{"formula": "bixbyite In2O3", "sg": "Ia-3", "case": "Ti on In's site next to a vacancy of In, on the In site with 6 O neighbours at a mean 2.18 Å and the In site with 6 O neighbours at a mean 2.19 Å, net spin 1 μB at charge -1 and 0 μB at charge -2, in a metastable form at charge -1", "xc": "r2SCAN + one-dimensional multiphonon theory with HSE06 coupling", "remark": "one charge is never the lowest (negative U); such values missed their lab check badly, and real capture can be far faster", "direct multiphonon capture cross-section at 300 K (electron capture at charge -1) [cm²]": 1.3e-17}
{"formula": "hydroxylated monoclinic ZrO2(-111), with 4.5 bridging OH per nm²", "case": "ordered monolayer of the silanetriol C4H12O3Si (O-H* + R-Si(OH)3 → O-Si(OH)2R* + H2O, R = butyl), 4.51 molecules per nm², 2 per cell", "xc": "r2SCAN+rVV10 on rev-vdW-DF2 geometries", "remark": "this kind of calculation missed its lab check; such changes were mostly too negative; the silanes aren't cross-linked; includes a rearrangement of the surface", "change in work function on coating (the step in the vacuum level, with no band bending) [eV]": 0.02}
{"formula": "reaction Al(CH3CH(CH2)CH3)(acac)* → Al(acac)* + CH3CH(CH2)CH3* on Al-terminated NiAl(100)", "case": "acac: acetylacetonate", "xc": "rev-vdW-DF2", "remark": "this method missed its lab check", "activation barrier from the adsorbed reactant [eV]": 1.38}
{"formula": "amorphous Ni50Ta50 with one added Bi atom", "case": "starting positions at the largest voids, after relaxation, mean over sites", "xc": "r2SCAN meta-GGA", "remark": "not checked against measurements; a learned potential made the glass", "solution energy (against bulk Bi) [eV]": 2.53, "solution energy at the easiest hop's saddle (against bulk Bi) [eV]": 4.13}
{"formula": "formation of 2 N* from surface-bound N2 on the (321) facet of Mo with NH already adsorbed at an areal density of 12.6 nm⁻²", "case": "surface cell area 1.11 nm²", "xc": "harmonic transition-state theory on RPBE//rev-vdW-DF2", "remark": "the barrier may be too high, as the path starts above the reactants' lowest state; the layer rearranges into a higher form than its reference, and a lower one may exist; any barrier to entering the layer is left out", "log10 of the reaction probability per collision from the gas (300 °C, if the layer doesn't block it)": -9.7}
{"formula": "PF3-precovered Ru(0001) (2.9 PF3 per nm²) with adsorbed CH3CH2O", "case": "surface cell area 1.02 nm²", "xc": "r2SCAN+rVV10//rev-vdW-DF2", "remark": "the same calculation in rev-vdW-DF2 missed its lab check on clean surfaces", "formation energy (against CH4(g), H2O(g) and H2(g)) [eV]": 0.68, "change in adsorption energy from the clean surface (positive if weaker) [eV]": -0.04}
{"formula": "cleavage of the Si–O bond by H3PO4 in water for the Si(OH)2F-OSiH3 cluster model of SiO2", "case": "extra explicit waters: 6, etchant: 1 M, mechanism: associative", "xc": "ωB97M-V/SMD//B3LYP-D4", "remark": "this method missed its lab check", "electronic energy of the product complex relative to the separated reactants [kJ/mol]": -41.3}
{"formula": "TiZrPb2O6", "sg": "R3m, No. 160", "case": "zirconium-site iron (Fe_Zr)", "xc": "HSE06 hybrid DFT", "remark": "this method missed its lab check on levels", "zero phonon line (hole capture at charge -2) [eV]": 2.44, "relaxation energy (hole capture at charge -2) [eV]": 0.94, "mean phonon energy (hole capture at charge -2) [meV]": 67, "classical barrier to nonradiative capture (hole capture at charge -2) [eV]": 0.60, "emission peak if radiative (hole capture at charge -2) [eV]": 1.50, "emission width at 300 K (hole capture at charge -2) [eV]": 0.64}